C5H9N3O (space group P21/c, No. 14)
functional: r2SCAN+rVV10
electron eff. mass (26° off the (100) normal): 4.2 mₑ
conduction-band effective mass at 4° from [10−1]: 8.8 mₑ
electron effective mass along b: 19 mₑ